One Ne atom in amorphous TiSi₂O₆ network was studied in rev-vdW-DF2 on r2SCAN+rVV10 geometries (remark: not checked against measurements; a learned potential made the glass; in some cells counted from a lower form of the glass), where its solution energy at the most stable site (relative to the free gas, negative if bound, median of 5 cells) equals -0.10 eV.